Calculated properties

## OsAl₂ (No. 139)
r2SCAN meta-GGA results
static dielectric constant: 30.1

## paracelsian (BaAl₂Si₂O₈)
r2SCAN meta-GGA results
static dielectric constant: 6.4
measured: BaAl2Si2O8 (phase not stated): static permittivity = 6.36 (ceramic, microwave frequency)

## CdGeAsP (No. 24)
r2SCAN meta-GGA results
static dielectric constant: 14.8

## Ag₅Ni₂F₁₂ (No. 12)
r²SCAN+U and HSE06 results
static dielectric constant: 8.6

## K₂PbO₃ (No. 36)
r2SCAN meta-GGA results
static dielectric constant: 8.5

## BaSb (No. 187)
r²SCAN and r²SCAN+rVV10 results
static dielectric constant: 14.5

## Ti₂O(PO₄)₂ (No. 2)
r2SCAN meta-GGA results
static dielectric constant: 9.0

## BaFeSn₂F₈ (No. 2)
r²SCAN+U and HSE06 results
static dielectric constant: 14.0

## Sr₂MnMoN₄ (No. 59)
r²SCAN and HSE06 results
static dielectric constant: 16.5

## C₆H₈MnN₈O₄ (No. 58)
r²SCAN+rVV10 and HSE06 results
remark: has imaginary modes
static dielectric constant: 3.7

## Ca₄Sb₂S (No. 122)
r²SCAN and r²SCAN+rVV10 results
static dielectric constant: 27.1

## MgAl₂(PO₄)₂(OH)₂·8H₂O (No. 2)
r2SCAN meta-GGA results
static dielectric constant: 5.5